| Crystal | Symmetry | System | Functional | Result | lab value |
|---|---|---|---|---|---|
| olivine-type Mg2SiSe4 | - | - | r2SCAN meta-GGA | incompressibility 49 GPa | - |
| (111)-oriented orthorhombic TcP3 surface | Pnma | - | r2SCAN meta-GGA | surface energy per unit area 1.42 J/m^2 | - |
| cubic ScZr6N8 | Fm-3m | - | r2SCAN meta-GGA | magnetization M 0.00 μ_B/atom | - |
| rhombohedral CuAl2Cr3S8 | R3m | - | r2SCAN meta-GGA | largest atomic magnetic moment 2.73 Bohr magnetons; magnetisation μ_0M 0.00 T; energetic preference for ferromagnetism over the lowest-lying alternative ordering -6 meV per magnetic atom | - |
| cubic Ti6Fe7Al16 | Fm-3m | - | r2SCAN+DMFT at 600 K with a fixed double counting | proportion of states on the magnetic ions at the poorer edge of the DMFT band gap, defined as 0 if the gap is absent or set by a broad band 0.00 % | - |
| (110)-oriented tetragonal LaPt2GaSi surface | P4/nmm | - | r2SCAN meta-GGA | workfunction 3.64 eV | - |
| cubic Nb3Al3C | Fd-3m | - | r2SCAN meta-GGA | magnetization M 0.00 μ_B/atom | - |
| monoclinic Pb2TeO5 | C2/c | - | DD-r2SCANH with spin-orbit coupling | calculated VBM–CBM gap 3.79 eV | - |
| cryolite-type Na3CuF6 | P21/c | - | spin-polarised G0W0 from HSE06 | separation between the conduction band edge and the lowest unoccupied d level in G₀W₀ starting from HSE06 0.00 eV | - |
| ZnRh2O4 | Fd-3m | (111) surface | r2SCAN+rVV10 | surface energy per unit area 2.00 J/m^2 | - |
| monoclinic Sr2Pb3O8 | C2/m | - | r2SCAN meta-GGA | incompressibility 94 GPa | - |
| orthorhombic TiMoB | Cmcm | - | r2SCAN meta-GGA | average volume per atom 12.2 Å³/atom | - |
| Li6Pd2Si | R-3m | (11-20) surface | r2SCAN meta-GGA | surface energy per unit area 0.76 J/m^2 | - |
| orthorhombic MgAl2SiN4 | Pmn21 | - | diffusion Monte Carlo on cohesion (with LDA's fixed nodes, against r2SCAN+rVV10) | cohesive energy correction ΔE_coh from diffusion quantum Monte Carlo -0.11 eV per atom | - |
| monoclinic La2C2F | C2/m | - | r2SCAN+rVV10 | ΔH_f -1.47 eV per atom | - |
| monoclinic MgNiGe2O6 | C2/c | - | r2SCAN+DMFT at 600 K, paramagnetic | largest DMFT instantaneous local moment m_inst along the spin quantisation axis 1.91 Bohr magnetons; maximum persistent local magnetic moment along one axis in the paramagnetic state (DMFT) 1.88 Bohr magnetons; paramagnetic DFT+DMFT gap 4.0 eV | - |
| rhombohedral SnP2Se6 | R3 | - | r2SCAN meta-GGA | magnetization M 0.00 μ_B/atom | - |
| monoclinic Sc2V3O8 | C2/m | - | r2SCAN meta-GGA | average volume per atom 10.8 Å³/atom | - |
| rhombohedral V3MoO6 | R32 | - | r2SCAN meta-GGA | mass density 5.59 g/cm3; decomposition energy (negative if stable) 34 meV/atom; cohesive energy of the solid 6.10 eV per atom | - |
| (010)-oriented orthorhombic Sc2Zn surface | Cmcm | - | r2SCAN meta-GGA | workfunction 3.69 eV | - |
| Ti5Co | Cmcm | (010) surface, no spin | r2SCAN meta-GGA | workfunction 4.00 eV | - |
| monoclinic Th2C2As | C2/c | - | r2SCAN meta-GGA | average volume per atom 20.5 Å³/atom | - |
| tetragonal Hf2NiAl8 | P4/mmm | - | r2SCAN meta-GGA | shear modulus G 72 GPa; E-modulus 180 GPa | - |
| tetragonal In2TeS4 | I4/m | - | AFQMC on cohesion (with the RPA's size correction) | auxiliary-field QMC cohesive energy E_coh 3.30 eV per atom; relative correlation contribution to the cohesive energy 52.4 % | - |
| (111)-oriented monoclinic BiGaO4 surface | P2/c | - | r2SCAN meta-GGA | workfunction 6.44 eV | - |
| orthorhombic CaTiO3 | - | - | HSE06 hybrid DFT | calculated VBM–CBM gap 3.92 eV | band gap 3.6 eV (approximate) |
| orthorhombic Mg3MoN4 | Pmn21 | - | the RPA on formation and cohesion (on r2SCAN's orbitals) | compound formation energy from RPA total energies -0.86 eV per atom; RPA atomization energy per atom 4.55 eV per atom | - |
| LaCu4Si3 | P4/mmm | - | the RPA on formation and cohesion (on r2SCAN's orbitals) | compound formation energy from RPA total energies -0.309 eV per atom | - |
| tetragonal SrAg10Al2 | P4/nmm | - | r2SCAN meta-GGA | incompressibility 86 GPa | - |
| orthorhombic Mn2ZnN | Cmcm | u: 6.8, double counting: fixed, bands: pbesol, kelvin: 600 | PBEsol+DMFT at 600 K with U = 6.8 eV and a fixed double counting, paramagnetic | E_g (DMFT, paramagnetic) 0.0 eV; maximum persistent local magnetic moment along one axis in the paramagnetic state (DMFT) 3.01 Bohr magnetons; largest DMFT instantaneous local moment m_inst along the spin quantisation axis 3.33 Bohr magnetons | - |
| Na2Mn3O7 | P-1 | - | r2SCAN meta-GGA | magnetization M 0.00 μ_B/atom | - |
| D019 La3Al | - | - | r2SCAN meta-GGA | mass density 5.95 g/cm3; decomposition energy (negative if stable) -26 meV/atom; cohesive energy of the solid 4.11 eV per atom; electronic DOS g(E_F) 1.15 per eV per atom | density 5.971 g/cm³ (hexagonal, X-ray density) |